At the DFT-LDA level, the point defect As$_{\mathrm{S}}$ in Ag$_{2}$MnGeS$_{4}$ (I$\bar{4}$) (1 in 16) shows a total spin moment per cell of 1 μ_B and a largest on-site spin moment of 4.521 μ_B. According to PBEsol+D3(BJ), the (11-20) surface of K2SiH6 (P-3m1) (10.6 Å film) has a calculated lowest direct bandgap of 1.436 eV. At the r2SCAN+D3(BJ) level, the point defect N$_{\mathrm{O}}$ (site 2 of 3) in BaO$_{6}$Cl$_{2}$ (Fdd2) (1 in 24) shows a total spin moment per cell of 1 μ_B and a largest on-site spin moment of 0.372 μ_B. According to DFT (r2SCAN), As substituting for P (8-fold site) in MgY2Rh4P3 (C222) (1 in 9) has an electronic density of states near the Fermi level (within about 0.4 eV) of 0.408 states/eV per atom. According to DFT (PBEsol), Cu2SnTe3 (Cm) has an electronic density of states near the Fermi level (within about 0.4 eV) of 0.239 states/eV per atom. According to optB88-vdW, Hg substituting for Au in Pd3AuBi6Sb2 (R-3) (1 in 4) has an electronic density of states near the Fermi level (within about 0.4 eV) of 0.443 states/eV per atom. At the r2SCAN+rVV10 level, a vanadium substitutional on tin in NiAs-type PtSn (1 in 16) (remark: doubtful: the run may have ended in a false, metastable or unconverged electronic or spin state) shows a substitution energy of 1.28 eV. According to DFT (PBEsol), a thin (010)-oriented layer of Ba$_{3}$SnCl$_{2}$ (about 10 Å thick (on the ordered crystal's own axes)) has a length of lattice vector a of 4.764 angstrom, a unit-cell parameter b of 13.74 angstrom, a nearest-neighbor distance averaged over all atoms of 3.244 angstrom and a vertical distance between the top and bottom atoms of 6.667 angstrom.